DFT results

We ran r²SCAN+U on CoCrO4 in Cmcm, No. 63 and found that its density is 4.07 g/cc and its signed distance to the hull of all other phases (positive above) is -36 meV atom⁻¹. In experiments on CoCrO4 (phase not stated), the density is 4 g/cm³ (298 K).